{"formula": "monoclinic Mg2N3Ta", "sg": "C2/m", "xc": "DFT-PBEsol", "cell volume per atom [Å³/atom]": 10.3}
{"formula": "tetragonal Cr2TiV5", "sg": "I4/mmm", "xc": "SevenNet-l3i5 (machine-learned potential)", "cell volume per atom [Å³/atom]": 13.3}
{"formula": "orthorhombic MoPt3", "sg": "Pmmm", "xc": "vdW-DF", "cell volume per atom [Å³/atom]": 16.1}
{"formula": "tetragonal AlGaInN3", "sg": "P-4m2", "case": "Pmm2 order with 40% unlike pairs", "xc": "DFT-PBEsol", "remark": "doubtful: a label or description may not fit the structure that was computed", "cell volume per atom [Å³/atom]": 12.3}
{"formula": "BaAg2Pd", "sg": "Cmcm", "case": "+1.6% biaxial strain in the (100) plane", "xc": "SG4", "cell volume per atom [Å³/atom]": 24.3}
{"formula": "orthorhombic Al2AuPd6", "sg": "Fmmm", "xc": "DFT-PBEsol", "cell volume per atom [Å³/atom]": 14.6}
{"formula": "YCu2AlGa", "sg": "I4mm", "case": "at 5 GPa", "xc": "SevenNet-0 (machine-learned potential)", "cell volume per atom [Å³/atom]": 16.4}
{"formula": "monoclinic Hf2Se7TeZr2", "sg": "Cm", "case": "+1% uniaxial strain along [001]", "xc": "r2SCAN+D3(BJ)", "cell volume per atom [Å³/atom]": 26.3}